Simulation summary

harmonic transition-state theory on r2SCAN+rVV10//rev-vdW-DF2 run on the reaction Rh(MeCp)(chd)* → Rh(cyclo[C(CH2)CHCHCHCH])(chd)* + H* on Rh(211), chd: 1,3-cyclohexadiene (remark: the same calculation in rev-vdW-DF2 missed its lab check on barriers; the slab's lower magnetic state isn't used) finished: log10 of the rate constant of the forward reaction in s⁻¹ at 200 °C = 9.4, log10 of the rate constant of the forward reaction in s⁻¹ at 300 °C = 10.0, log10 of the rate constant of the forward reaction in s⁻¹ at 400 °C = 10.4, log10 of the reaction probability per gas-surface collision at 300 °C = 0.0
r2SCAN+rVV10 run on a-SiO2 (4.1 OH/nm²), band of the skeletal bend at N bonded to two C and Hf (mixed with the skeletal bend at Hf bonded to three N and O; 2 modes per cell) at the reacting site after the step O-H* + Hf(NEtMe)4 → O-Hf(NEtMe)3* + HNEtMe, cell covering 1.5 square nanometres (remark: such values missed their lab check in r2SCAN+rVV10; one small patch, and a learned potential made the glass; the product may have lower forms; less sure, as it couples to atoms that were held) finished: minimum harmonic wavenumber among the band's modes = 422 cm⁻¹, harmonic wavenumber of the highest mode in the band = 445 cm⁻¹
harmonic transition-state theory on RPBE//rev-vdW-DF2 run on decomposition of adsorbed SiICH3 to adsorbed SiCH3 and adsorbed I on silicon-terminated TiSi(210) (indexed with b < c < a) finished: log10 of the rate constant of the forward reaction in s⁻¹ at 200 °C = 8.8, log10 of the rate constant of the forward reaction in s⁻¹ at 300 °C = 9.5, log10 of the rate constant of the forward reaction in s⁻¹ at 400 °C = 10.1, log10 of the site-normalized backward rate constant in s⁻¹ at unit coverages, 300 °C = 13.1
ωB97M-V//ωB97X-D3(BJ) run on gaseous InBr3(OMe2), name: tribromo(dimethyl ether)indium finished: In 5s AO contribution to the excess-electron MO (fragmented anion) = 37 %, Br 4p AO contribution to the excess-electron MO (fragmented anion) = 37 %, In 5p AO contribution to the excess-electron MO (fragmented anion) = 19 %, portion of the attached electron's MO in the fragmented anion not spanned by the occupied free-atom shells = 6 %, spatial extent (rms radius) of the excess-electron orbital in the fragmented anion = 2.3 Å
rev-vdW-DF2 run on pristine (111) facet of Cu, ordered monolayer of C6H6O (R-OH → RO* + ½ H2, R = phenyl), coverage 4.55 molecules nm⁻², 2 per surface cell finished: number of adsorbate–surface bonds averaged over the molecules = 3 per molecule, mean bonding distance between oxygen in the molecule and copper in the surface = 2.06 Å
r²SCAN run on anatase (titanium(IV) oxide), yttrium substitutional on titanium, charge -1, atom: O with 2 Ti at 1.91 to 1.93 Å and 1 Y at 2.24 Å, 2.2 Å from the defect finished: ground-state Bader charge of O = -1.20 e, shift in the QTAIM atomic charge of O from its value in the defect-free crystal = -0.04 e
ωB97X-D3(BJ) run on gaseous RuBr2(CO)2⁻, doublet, anion of: dibromodicarbonylruthenium finished: net atomic charge of ruthenium in the Hirshfeld scheme = 0.23 e, q_Hirshfeld per Br atom = -0.45 e, q_Hirshfeld per CO ligand = -0.17 e, Hirshfeld spin population on the Ru atom = 0.99, Hirshfeld atomic spin population of each Br = 0.00, Hirshfeld spin population per carbonyl ligand = 0.00
r²SCAN run on a-In–Ga–Zn–O with cation ratio In:Ga:Zn = 1:3:2, O atom (bonded to 1 In, 1 Ga and 1 Zn; 3.84 Å from the defect) at interstitial H (charge -1; as H on metal; nearest metals In at 1.8 Å, Zn at 2.2 Å, Zn at 2.9 Å, Zn at 2.9 Å and Ga at 3.1 Å) (remark: such values missed their lab check; a learned potential made the glass; usually not the lowest form at this charge; includes a lasting rearrangement of the glass) finished: ¹⁷O QCC (C_Q) = 4.23 MHz, electric-field-gradient (EFG) asymmetry η = 0.51
r²SCAN run on gallium monophosphide (GaP), migration of the arsenic interstitial, path: the lowest for long-range travel, charge -1 (remark: a rival form or path lies close; not checked against measurements) finished: lowest principal value of the migration dipole tensor, P_saddle − ⟨P_ground⟩ with the ground state averaged over its orientations (positive when it dilates the lattice) = -10.0 eV, intermediate principal component of the activation elastic dipole, saddle point minus orientation-averaged ground state (positive if it expands the crystal) = 4.4 eV, largest principal value of the saddle-point elastic dipole tensor relative to the orientationally averaged ground-state dipole tensor (positive for lattice expansion) = 4.5 eV
LAK on r2SCAN geometries run on amorphous In2O3, In atom (neighbours O at 2.13, 2.15, 2.16 and 2.17 Å; H at 1.89 Å; nearest metal In at 3.25 Å; 1.89 Å from the defect) at an O vacancy holding two H (charge 0; as two H on metals; the missing O was bonded to 4 In; nearest metals In at 2.1 Å, In at 2.4 Å, In at 2.7 Å, In at 2.8 Å and In at 3.5 Å) (remark: such values missed their lab check, which had only other elements; a learned potential made the glass; includes a lasting rearrangement of the glass) finished: ¹¹⁵In NMR quadrupolar coupling parameter C_Q = 229 MHz, electric-field-gradient (EFG) asymmetry η = 0.35
PBE0-D3(BJ)//ωB97X-D3(BJ) run on gas-phase ion-pair formation e⁻ + BH(NHMe)2 → B(NHMe)2⁺ + H⁻ + e⁻ (remark: not checked against measurements) finished: thermochemical threshold at 0 K = 9.25 eV
HSE06 on r2SCAN+rVV10 geometries run on 8-formula-unit SrTiO3 perovskite supercell with 4 Hf substituted for Ti, single quasi-random supercell, zero stress (remark: not checked against measurements) finished: energy of formation from the perovskites, 0.5 SrTiO3 + 0.5 SrHfO3 = 78.9 meV per formula unit
scalar-relativistic r2SCAN run on an isolated pair of neutral Te and I atoms, lowest electronic state found, positive if the I end is positive finished: dipole moment μ at an interatomic distance of 0.35 Å = 0.16 D, dipole moment μ at an interatomic distance of 0.4 Å = 1.88 D, dipole moment μ at an interatomic distance of 0.45 Å = 0.11 D, dipole moment μ at an interatomic distance of 0.5 Å = -0.03 D, dipole moment μ at an interatomic distance of 0.6 Å = 0.04 D, dipole moment μ at an interatomic distance of 0.7 Å = 0.07 D
PBE0-D3(BJ)/SMD//B3LYP-D4 run on the aqueous cleavage of the Hf-O bond of Hf(OH)3-OSi(OH)3 (a cluster model of a silicate of Hf) by HF2⁻, 3 further explicit waters, etchant at 1 mol/L, a path on which the metal first binds the new group (remark: this method missed its lab check; no saddle was found, so a constrained structure stands in for it; includes the metal's uptake of water; the metal may hold too few waters; forms with a further bridge, which can be much lower, were left out) finished: Gibbs free energy of the fourth transition state (Hf-O bond cleavage) relative to the separated reactants at 25 °C = -52.7 kJ mol⁻¹
r²SCAN run on α-aluminum(III) oxide, carbon–gallium complex (C_O–Ga_Al), defect charge -2, C1 point symmetry (remark: the structure may be metastable in r2SCAN) finished: bond length r(C–Ga) in the defect centre = 1.857 Å, net spin magnetic moment = 0 μB
r2SCAN+rVV10 run on C dangling bond back-bonded to three Si atoms near the interface of SiO2 on the polar (0001) and (000-1) faces of 4H-SiC, 0.8 Å into the 4H-SiC from interface 2, the C face, (000-1), of 4H-SiC against SiO2, total charge 0, reaction: C-H + H2O → C-OH + H2 (remark: one path at one site in one model; not checked against measurements) finished: transition state (TS) energy with the non-interacting neutral passivated defect and H2O gas molecule as the reference = 5.69 eV, final-state energy E_FS measured from the neutral passivated site and gas-phase H2O at infinite separation = 2.04 eV
DD-PBE0 on r2SCAN+rVV10 cells run on amorphous La2Hf2O7 (remark: a learned potential made the glass) finished: calculated band gap including tail states = 5.84 eV
ωB97X-D3(BJ) run on gaseous WCp(CO)2(NO)⁻, doublet, anion of: dicarbonyl(cyclopentadienyl)(nitrosyl)tungsten finished: Cp–W–N bond angle = 121 deg
ωB97M-V without VV10//ωB97X-D3(BJ) run on gaseous SnEt2Cl2, name: dichlorodiethyltin finished: dipole moment μ = 3.75 D
r2SCAN+rVV10 run on freestanding Hf0.5Zr0.5O2 membrane with (011) faces and 8 cation layers, derived from the monoclinic P21/c polymorph, Hf and Zr on alternating planes, each surface covered with 1 H2O per 38 Å² cell (remark: not checked against measurements) finished: (d_1,2 − d_bulk)/d_bulk for cation planes numbered from the surface (mean over both sides of the slab) = -8.1 %, (d_2,3 − d_bulk)/d_bulk for cation planes numbered from the surface (mean over both sides of the slab) = 2.8 %, (d_3,4 − d_bulk)/d_bulk for cation planes numbered from the surface (mean over both sides of the slab) = -1.4 %, (d_4,5 − d_bulk)/d_bulk for cation planes numbered from the surface (mean over both sides of the slab) = 0.9 %
r2SCAN+rVV10//rev-vdW-DF2 run on the reaction Al(N(CH3)2)F2* → Al(N(CH3)2)F* + F* on Al-terminated Al3Ti(110) (remark: this method puts whole depositions too far uphill) finished: ΔE of reaction with adsorbates at infinite separation = 0.58 eV
transition-state theory on HSE06-D3(BJ)//r2SCAN+rVV10 run on amorphous Si3N4 with 4.3 F and 4.3 NH per nm², reaction SiMe3(NMe2) → SiMe3* + NMe2* (opening one of the surface's Si-N bonds; SiMe3(NMe2) = (dimethylamino)trimethylsilane), 1.16 nm² cell, gas at 10 Pa (remark: r2SCAN+rVV10 missed its lab check on sticking probabilities; its edge-sharing tetrahedra may be unusually reactive; one patch of a glass that a learned potential made; the saddle covers only part of the step; the slab has a lower form; with estimated vibrations) finished: Arrhenius activation energy referenced to the adsorbed state at 250 °C = 1.03 eV, lg(k/s⁻¹) for the reaction starting from the adsorbed state, 250 °C = 0.7, log k_b (base 10, backward reaction, s⁻¹) at 250 °C = 3.2, log10 of the forward rate per site in s⁻¹ at 250 °C, ignoring the reverse reaction = -6.0
HSE06-D3(BJ)//r2SCAN+rVV10 run on clean Si(001)-2×1, reaction PH2C(CH3)3(g) → PHC(CH3)3* + H* (dissociative adsorption) at the two atoms of one dimer (bare Si and bare Si), 2.36 nm² cell (remark: not checked against measurements) finished: precursor-state adsorption energy before reaction (negative = bound) = -1.99 eV, reaction energy with the separated reactants as the zero of energy, to the product = -2.60 eV
GGA-PBEsol run on O_N in the TiN(001)/a-Ta2O5/TiN(001) stack with 5.2 excess O per nm², within the electrode, d = 4.3 Å from interface 1, site with 6 Ti bonds, 8.6×10¹³ cm^-2 (remark: one site in one model; not checked against measurements) finished: E_form (E_F = electrode Fermi level, μ referenced to molecular O2 and N2) = -1.48 eV
GGA-PBEsol run on Pca2₁ ZrO2 with 12.5% La on cation sites, compensated by vacancies on 3.12% of O sites, (001) thin film under +2% epitaxial strain, equal biaxial, one Zr28La4O62 SQS supercell, single-domain, Cartesian 1 along the longest lattice vector of the polar cell, 3 along +P with fluorite as the zero of polarization (remark: not checked against measurements; the polar phase is strongly distorted) finished: d33,eff of a clamped film along the film normal = -3.00 pm/V
HSE06-D3(BJ)//r2SCAN+rVV10 run on hydroxylated monoclinic ZrO2(-111), with 2.3 terminal OH, 2.3 bridging OH and 2.3 H2O per nm², etch step *Zr + *OH + HF(g) → *Zr-F + H2O(g) (HF turning OH into H2O), computational cell spanning 1.33 nm² in the surface plane finished: calculated band gap of the thin slab before the reaction step, including surface states = 5.58 eV, E_HOMO − E_vac of the slab before reaction = -7.37 eV, position of the slab's lowest empty level prior to reaction, with the vacuum level set to zero = -1.79 eV, calculated thin-slab E_gap incl. surface states after reaction and desorption of any volatile product = 5.56 eV, E_HOMO of the reacted slab (E_vac = 0, any gas product removed) = -7.39 eV, lowest unoccupied energy level of the slab relative to vacuum after the reaction step and removal of any gaseous product = -1.84 eV
CCSD(T)//PBE0-D3(BJ) run on gas-phase reaction Cu(acac)(PH3) → Cu(acac) + PH3, acac: acetylacetonato finished: DH_298 (bond dissociation enthalpy) = 131.6 kJ mol⁻¹
transition-state theory on rev-vdW-DF2//r2SCAN+rVV10 run on bare Mo(110), MoOCl4 adsorbed on a full inhibitor layer of acetic acid (bound by AcOH → C2H3O* + O* + ½ H2; 3.9 per nm²), less one molecule per cell,, 1.54 nm² cell (remark: not checked against measurements; with estimated vibrations) finished: Arrhenius E_des for intact molecular desorption at 400 °C = 2.92 eV, log10 k_des (k_des in s⁻¹) for desorption of the intact molecule at 250 °C = -10.6, log10 k_des (k_des in s⁻¹) for desorption of the intact molecule at 400 °C = -4.3, log10 k_des (k_des in s⁻¹) for desorption of the intact molecule at 550 °C = -0.3
HSE06 on r2SCAN geometries run on a-In–Ga–Zn–O with cation ratio In:Ga:Zn = 2:1:1, O atom (bonded to 3 In; 2.99 Å from the defect) at an O vacancy (charge +2; the missing O was bonded to 4 In; nearest metals In at 2.1 Å, In at 2.2 Å, In at 2.6 Å, In at 2.9 Å and In at 3.5 Å) (remark: such values missed their lab check; a learned potential made the glass) finished: ¹⁷O QCC (C_Q) = 5.09 MHz
HSE06 on r2SCAN geometries run on amorphous form of InGaZnO4, O atom (bonded to 2 Ga and 1 Zn; 3.67 Å from the defect) at interstitial H (charge -1; as a hydroxyl; nearest metals Zn at 2.3 Å, Ga at 2.3 Å, Ga at 2.5 Å, Ga at 2.6 Å and Zn at 2.9 Å) (remark: such values missed their lab check; a learned potential made the glass; it may ionize in a larger cell; metals trap two of the electrons, and in HSE06 such forms are almost never as stable as charge +1) finished: ¹⁷O QCC (C_Q) = 5.58 MHz
ωB97X-D3(BJ) run on gaseous Ti(SiH3)4, name: tetrakis(silyl)titanium finished: Ti–Si interatomic distance (central atom to ligand) = 2.569 Å, smallest Si–Ti–Si bond angle = 109 deg, largest Si–Ti–Si bond angle = 110 deg
harmonic transition-state theory on rev-vdW-DF2 run on reaction Ru(dmbd)(CO)3* → Ru(CH3C(CH)C(CH2)CH3)(CO)3* + H* on Ru(0001) precovered with 7.5 H per nm², 1.59 nm² cell, dmbd: 2,3-dimethylbutadiene (remark: this method missed its lab check on clean surfaces' barriers; a ligand is bound by another atom than usual; DFT didn't follow the whole path; may be too fast, as any rise to the separated fragments isn't counted) finished: log10 of the rate constant of the forward reaction in s⁻¹ at 200 °C = 10.7, log10 of the rate constant of the forward reaction in s⁻¹ at 300 °C = 11.2, log10 of the rate constant of the forward reaction in s⁻¹ at 400 °C = 11.6